First-principles data

Al2 As4 K1 S10 Tl1 in P1, No. 1
functional: HSE06 hybrid DFT
calculated E_gap with SO coupling: 2.61 eV

Ge23RuN32 in P-43m
functional: r2SCANh
calculated E_gap with SO coupling: 1.78 eV
D_calc: 6.68 g/cm³
decomposition energy (negative if stable): 170 meV/atom

TlCu12Al11Te12S12 in P1
functional: B3LYP
calculated E_gap with SO coupling: 1.09 eV
D_calc: 4.54 g/cm³
decomposition energy (negative if stable): 86 meV/atom

Hg1 Mg24 O32 Zn7 in P4/mmm, No. 123
functional: HSEsol
calculated E_gap with SO coupling: 2.61 eV
D_calc: 4.85 g/cm³
decomposition energy (negative if stable): 47 meV/atom

Al6 As11 In6 Sb1 in P1, No. 1
functional: HSE06 hybrid DFT
calculated E_gap with SO coupling: 1.33 eV

N1 O39 Pb8 Tc1 Ti15 in Cm, No. 8, gap: HSE06, wavelength: 589, thickness: 500
functional: HSE06 (with r2SCAN's spin-orbit coupling added)
calculated E_gap with SO coupling: 2.53 eV
calculated lowest direct gap minus fundamental gap (SOC included): 0.01 eV

Ge6 Ir1 Nb1 O24 Zn8 in P-1, No. 2
functional: r2SCANh
calculated E_gap with SO coupling: 1.95 eV
decomposition energy (negative if stable): 123 meV/atom

Al1 Ca4 Ga7 O16 in Pm, No. 6
functional: HSE06 hybrid DFT
calculated E_gap with SO coupling: 5.35 eV

Al1 F48 Sn7 Ti8 in P4/mmm, No. 123
functional: HSE06 hybrid DFT
calculated E_gap with SO coupling: 1.47 eV

F53 I1 Sb18 in P1, No. 1
functional: HSE06 hybrid DFT
calculated E_gap with SO coupling: 4.24 eV

As4 Mn1 Ni4 O26 Re2 Te1 in P-1, No. 2
functional: r2SCAN+U+rVV10
calculated E_gap with SO coupling: 2.69 eV

Bi12RhTa2ReO28 in P1
functional: HSE06 hybrid DFT
calculated E_gap with SO coupling: 1.87 eV

Al2 Mo1 O16 Tl2 W3 in P3m1, No. 156
functional: HSE06 hybrid DFT
calculated E_gap with SO coupling: 5.13 eV

KTl3In4Te8 in P422
functional: HSE06 hybrid DFT
calculated E_gap with SO coupling: 1.30 eV

Ca7Ta16PoO48 in Fmm2
functional: r2SCANh
calculated E_gap with SO coupling: 1.89 eV
D_calc: 7.37 g/cm³
decomposition energy (negative if stable): 98 meV/atom

Y7SbI24 in R3
functional: HSE06 hybrid DFT
calculated E_gap with SO coupling: 3.10 eV